Computed values

Task: estimate the r2SCAN meta-GGA result for Cu7AlSe8 (space group C2).
Answer: states at the Fermi level 0.69 per eV per atom

Q: What does r2SCAN meta-GGA give for TaPd6Au (space group P4/mmm)?
A: The shear modulus is 70.7 GPa, the Young's modulus is 189 GPa, the Poisson ratio is 0.34, the density is 13.7 g/cm³, the hydrostatic bulk modulus is 192 GPa and the universal anisotropy index is 0.70.